DFT results

crystal, space group, theory, remark, result
tetragonal BaPd2As2, P4/nmm, r2SCAN, -, imaginary part of the interband dielectric function at 3 eV 5.4; imaginary part of the interband dielectric function at 5 eV 7.2
monoclinic Cs2Pr2PaSe6, C2/m, HSE06, 4f levels left out, theoretical E_g^dir 2.01 eV